Calculated properties

compound & space group & system & theory & result & experiment \\
\hline
beta-As$_2$Ni & - & - & PBEsol & cell parameter a 4.734 Å; b 5.760 Å; cell length c 3.534 Å; calculated density 7.188 g/cm^3; mean distance to the closest neighbouring atom 2.333 Å; minimum nearest-neighbour distance 2.333 Å & a = 4.79 Å (oP6, on the paper's own axes), density = 7.091 g/cm³ (rammelsbergite, X-ray density) \\
orthorhombic CsI$_3$ & Pnma & sulfur substitutional on iodine (4-fold site), sublattice concentration 1/24 & PBEsol & cell parameter a 10.62 Å; b 6.801 Å; cell length c 10.23 Å; average distance from the impurity site to the 2 nearest atoms 2.634 Å; volume change per atom -0.046 % & - \\
trigonal ordered MoS$_{0.75}$Se$_{1.25}$ & P3m1 & phosphorus substitutional on sulfur (site 1 of 3), sublattice concentration 1/9 & PBE+D3(BJ) & cell parameter a 3.235 Å; cell length c 24.79 Å; average distance from the impurity site to the 3 nearest atoms 2.409 Å; volume change per atom -0.444 % & - \\
WSi2 & - & (0001) film, about 9 Å thick & PBE & cell parameter a 4.615 Å; b 7.993 Å; mean distance to the closest neighbouring atom 2.496 Å; distance between the outermost atomic planes 6.781 Å & - \\
cubic GaLa$_3$ & Pm$\bar{3}$m & - & PBE & cell parameter a 4.953 Å; calculated density 6.649 g/cm^3; mean distance to the closest neighbouring atom 3.502 Å; minimum nearest-neighbour distance 3.502 Å & - \\
wurtzite CdS & - & chlorine substitutional on sulfur, sublattice concentration 1/18 & PBEsol & cell parameter a 4.148 Å; cell length c 6.774 Å; average distance from the impurity site to the 4 nearest atoms 2.763 Å; volume change per atom 1.715 % & - \\
monoclinic ordered Ge$_{0.375}$Si$_{0.625}$ & Pm & aluminum substitutional on silicon (site 4 of 5), sublattice concentration 1/20 & PBEsol & cell parameter a 6.781 Å; b 3.924 Å; cell length c 6.804 Å; average distance from the impurity site to the 4 nearest atoms 2.448 Å; volume change per atom 0.848 % & - \\
orthorhombic ordered Hf$_{0.25}$Zr$_{0.75}$N & Imm2 & chlorine substitutional on nitrogen (next to 2 Hf and 4 Zr), 25% Cl-doped & r2SCAN & cell parameter a 3.222 Å; b 11.77 Å; cell length c 5.685 Å; average distance from the impurity site to the 6 nearest atoms 2.557 Å; volume change per atom 12.81 % & - \\
trigonal Cd$_2$HgS$_2$Se & P3m1 & bismuth substitutional on selenium, sublattice concentration 1/4 & PBE & cell parameter a 4.276 Å; cell length c 10.70 Å; average distance from the impurity site to the 4 nearest atoms 2.858 Å; volume change per atom 2.303 % & - \\
rhombohedral Cr$_2$N$_5$Ti$_2$Zr & R3m & - & PBEsol & cell parameter a 3.019 Å; cell length c 35.97 Å & - \\
trigonal BaO$_6$Sb$_2$ & P$\bar{3}$1m & strontium substitutional on barium, sublattice concentration 1/6 & PBE & cell parameter a 5.386 Å; cell length c 5.781 Å; average distance from the impurity site to the 6 nearest atoms 2.663 Å; volume change per atom -1.200 % & - \\
trigonal LiNbO$_3$ & - & - & PBE & cell parameter a 5.183 Å; cell length c 14.00 Å; calculated density 4.524 g/cm^3; mean distance to the closest neighbouring atom 1.923 Å; minimum nearest-neighbour distance 1.884 Å & a = 5.148, c = 13.863 Å (single crystal, congruent composition), density = 4.7 g/cm³ (point group 3m, single crystal) \\
trigonal Al$_2$Ge$_2$Y & P$\bar{3}$m1 & arsenic substitutional on germanium, sublattice concentration 1/12 & PBEsol & cell parameter a 4.254 Å; cell length c 6.493 Å; average distance from the impurity site to the 4 nearest atoms 2.567 Å; volume change per atom 0.310 % & - \\
cubic ordered Al$_{0.75}$In$_{0.25}$P & P$\bar{4}$3m & - & PBEsol & cell parameter a 5.567 Å & - \\
Nb2W3C2N3 & P-6m2 & P substituting for C, 1 in 8 & PBE & cell parameter a 2.959 Å; cell length c 14.46 Å; average distance from the impurity site to the 6 nearest atoms 2.345 Å; volume change per atom 2.091 % & - \\
Tl & P63/mmc & - & PBE & cell parameter a 3.618 Å; cell length c 5.559 Å; calculated density 10.77 g/cm^3; mean distance to the closest neighbouring atom 3.477 Å; minimum nearest-neighbour distance 3.477 Å & a = 3.45, c = 5.51 Å (hcp, 298 K), density = 11.87 g/cm³ (hcp) \\